Simulation summary

Q: What does r²SCAN give for Ge3 Rh4 Sb1 (Pm, monoclinic)?
A: The shear modulus is 71.2 GPa, the Young's modulus is 187 GPa, the Poisson ratio is 0.31, the density is 9.70 g/cm³, the hydrostatic bulk modulus is 163 GPa and the universal anisotropy index is 0.61.